Computed values

Within DFT-HSE06, CaCuGe [P-6m2] (on the lattice of SrCuGe) is found to have a calculated band gap of 0.00 eV.

Within HISS, NbTaCTe2 [C2/m] is found to have a calculated band gap of 0.00 eV.

Zn2CdTe3 [P3m1] was studied in DFT-HSE06, where its calculated band gap equals 1.75 eV.

Al2BP3 [Imm2] (biaxially strained by +1.5% in the (001) plane) was studied in DFT-HSE06, where its calculated band gap equals 1.58 eV.

TlCaO6Br [P312] was studied in PBEsol+D3(BJ), where its calculated band gap equals 0.81 eV.

Within DFT-r2SCAN, Mg2Cd2SeS3 [Pmm2] is found to have a calculated band gap of 1.36 eV.

V2Mg2O7 [C2/m] was studied in GW (G0W0@r2SCAN) (remark: doubtful: the cells may differ in a second way, such as a distortion that only some of them made, so their differences needn't come from the stated change), where its calculated band gap equals 4.47 eV.

Cd4SbAsI2 [I-4] was studied in v2-sregTM, where its calculated band gap equals 0.92 eV.

Within DD-r2SCANH, La2S2Se [Immm] is found to have a calculated band gap of 3.62 eV.

Within AM05, GeSi10C [P3m1] (biaxially strained by -3% in the (0001) plane) is found to have a calculated band gap of 0.00 eV.

Within r2SCANh, ordered In0.6Ga0.4Sb [I-4m2] is found to have a calculated band gap of 0.42 eV.

ZnNiLa2C [P4/mmm] was studied in DFT-HSE06, where its calculated band gap equals 0.00 eV.